Calculated properties

Formula	Symmetry	System	Method	Result
CdP₄	P2₁/c	temperature: 300, grain: 20, mass of: Cd, mass: 24.3	Boltzmann equation in the hybrid HSE06, with Cd's mass set to 24.3	phonon ⟨Γ/ω⟩ at 300 K (HSE06, BTE, modified mass for one element) 9.95 %
Cu₂Mg(PO₄)₂	P-1	temperature: 300, mass of: Mg, mass: 63.5	Boltzmann equation in the hybrid HSE06, with Mg's mass set to 63.5	phonon ⟨Γ/ω⟩ at 300 K (HSE06, BTE, modified mass for one element) 3.70 %; κ_C/(κ_P + κ_C) at T = 300 K (phonon BTE, HSE06, mass substitution on one element) 20.37 %; Γ_4ph/Γ_total of heat-carrying modes (300 K, BTE, HSE06, modified mass for one element) 16.7 %; phonon mean free path at 50% cumulative lattice thermal conductivity at 300 K (BTE, HSE06, one element's mass changed) 30.2 nm